At the r²SCAN level, Zr3TaC4 in Cmmm shows a resistivity times mean free path along worst axis of 15.0 ×10⁻¹⁶ Ω m². At the r²SCAN level, Ir$_3$PdGa$_4$ in P4/mmm shows a resistivity times mean free path along worst axis of 16.1 ×10⁻¹⁶ Ω m². According to r²SCAN, Ni$_3$Zn$_4$ in R$\bar{3}$m has a resistivity times mean free path along worst axis of 9.90 ×10⁻¹⁶ Ω m². At the r²SCAN level, TmCd2 in P6/mmm shows a resistivity times mean free path along worst axis of 14.1 ×10⁻¹⁶ Ω m². At the r²SCAN level, NbV2Ir3 in P4/mmm shows a resistivity times mean free path along worst axis of 11.9 ×10⁻¹⁶ Ω m² and a spin polarisation of current of 4 %. At the r²SCAN level, YScPt$_4$Ga$_2$ in P$\bar{6}$m2 shows a resistivity times mean free path along worst axis of 22.0 ×10⁻¹⁶ Ω m². At the r²SCAN+rVV10 level, MnTaSe4 in P2/m shows a resistivity times mean free path along worst axis of 126 ×10⁻¹⁶ Ω m² and a spin polarisation of current of 55 %. According to r²SCAN, AgGa$_2$Al in P3m1 has a resistivity times mean free path along worst axis of 8.25 ×10⁻¹⁶ Ω m².